Computed values

* CH2C(O)CHCCH* → CH2CCHCCH* + O* on Mo(110): rev-vdW-DF2 (remark: this method missed its lab check) activation energy (Ea) relative to the adsorbed reactant state 0.74 eV
* fluorinated (-111) surface of monoclinic HfO2 with 18.3 F atoms per nm², reaction Hf* + F* + CH3COOH(g) → Hf(CH3COO)* + HF(g) at a top Hf atom (originally bonded to already come out onto the surface, 6.3 Å from its site, and has 6 F), for a reconstructed variant of the surface, lateral cell area 1.31 nm²: RPBE//r2SCAN+rVV10 (remark: not checked against measurements; a state may be metastable; the surface has many rebuilt forms, and lower ones may exist; the surface is metastable, as it has a lower form) ligand-uptake reaction energy 1.09 eV
* amorphous Ga2O3, O atom (neighbours Ga at 1.85 Å (which has 4 O), Ga at 1.88 Å (4 O), Ga at 2.08 Å (5 O); 2.62 Å from the defect) at an O vacancy holding one H (charge 0; as H on metal; the missing O was bonded to 3 Ga; nearest metals Ga at 1.7 Å, Ga at 1.8 Å, Ga at 2.1 Å, Ga at 3.4 Å and Ga at 3.4 Å): r2SCAN meta-GGA (remark: a learned potential made the glass; this form is never the stable one in HSE06) s-like net spin within the atom's PAW radius 0.003 electrons, spin-up minus spin-down p occupancy of the atom's PAW sphere 0.030 electrons
* non-crystalline In-Zn oxide of metal composition In:Zn = 1:2, In atom (neighbours O at 2.09, 2.13, 2.15, 2.20 and 2.22 Å; nearest metal Zn at 2.95 Å; 4.9 Å from the defect) at an O vacancy (charge +1; the missing O was bonded to 2 In and 2 Zn; nearest metals In at 2.0 Å, Zn at 2.1 Å, In at 2.2 Å, Zn at 2.9 Å and Zn at 3.5 Å): r2SCAN meta-GGA (remark: not checked against measurements; a learned potential made the glass; it may ionize in a larger cell; this method's Ga and In couplings were 30 to 70% too small in two measured radicals; the isotropic part lacks core polarization; this form is never the stable one in HSE06) isotropic hyperfine constant A_iso of ¹¹⁵In 111 MHz, principal hyperfine parameter Aii of ¹¹⁵In (smallest in magnitude) 109 MHz, ¹¹⁵In A-tensor principal value (middle by absolute value) 110 MHz, A_max(¹¹⁵In) (hyperfine principal value of largest magnitude) 113 MHz
* a Ge dangling bond (backed by three Ge) near the interface of SiO2 on Ge(001), 0.7 Å into the Ge from interface 1, total charge 0, reaction: Ge• + H2 → Ge-H + H: r2SCAN meta-GGA (remark: one path at one site in one model; not checked against measurements) forward energy barrier 1.54 eV, reverse activation energy 0.04 eV, reaction energy 1.50 eV
* amorphous In-Ga-Zn oxide (In:Ga:Zn = 3:1:2), O atom (bonded to 1 In, 1 Ga and 2 Zn; 3.10 Å from the defect) at interstitial H (charge -1; as H on metal; nearest metals Zn at 1.7 Å, In at 2.0 Å, Ga at 2.9 Å, Zn at 2.9 Å and Zn at 3.2 Å): r2SCAN meta-GGA (remark: such values missed their lab check; a learned potential made the glass; usually not the lowest form at this charge) C_Q(¹⁷O) 3.32 MHz, η (EFG) 0.34
* C adlayer on the Si-terminated t-WSi2(112) surface, in-plane cell area 1.24 nm²: RPBE//rev-vdW-DF2 (remark: not checked against measurements) E_f per adsorbate at 0.8 nm⁻² (average, referenced to CH4(g) and H2(g)) 2.46 eV
* wurtzite GaN with Li on 16.7% of the cation sites and Nb on 16.7% of the cation sites, stress-free, one quasi-random Ga32Li8Nb8N48 cell: r2SCAN+rVV10 (remark: not checked against measurements) lattice parameter a 3.255 angstrom, lattice parameter c 5.125 angstrom
* SiCl2 on am-Al2O3 with a surface OH concentration of 7.2×10¹⁴ cm⁻², coverage 0.90 per nm², reacted: SiOHCl2 (with OH from the surface, on Al): rev-vdW-DF2//r2SCAN+rVV10 (remark: not checked against measurements; one small patch, and a learned potential made the glass; the surface is metastable, as it has a lower form; other products may be lower) reactive adsorption energy from the gas (negative if exothermic) -1.70 eV
* dinickel boride (Ni2B) [I4/mcm]: r2SCAN meta-GGA (remark: not checked against measurements) percentage Ni s character of the projected density of states at the Fermi level 3 %, Ni p-orbital share of the PDOS at EF 2 %, Ni d contribution to the projected density of states at the Fermi level 80 %, percentage B s character of the projected density of states at the Fermi level 3 %, B p-orbital share of the PDOS at EF 11 %
* non-crystalline Ga-Zn oxide of metal composition Ga:Zn = 5:1, O atom (bonded to 2 Ga and 1 Zn; 3.02 Å from the defect) at an O vacancy (charge 0; the missing O was bonded to 3 Ga; nearest metals Ga at 1.5 Å, Ga at 1.6 Å, Ga at 2.2 Å, Ga at 3.4 Å and Ga at 3.7 Å): LAK on r2SCAN geometries (remark: such values missed their lab check; a learned potential made the glass) C_Q(¹⁷O) 4.04 MHz
* c-indium oxide, interstitial P atom: r2SCAN with HSE06 band edges (remark: a lower state may be missing; an unsure finite-size correction) zero-phonon transition energy for hole capture by the q = +3 defect 1.94 eV, reorganization energy for hole capture by the q = +3 defect 2.16 eV, average phonon energy for hole capture in charge state +3 39 meV, lower bound on the electron–phonon coupling strength (Huang–Rhys S) for hole capture at defect charge +3 55.1, classical barrier ΔEb for non-radiative hole capture in the +3 charge state 0.01 eV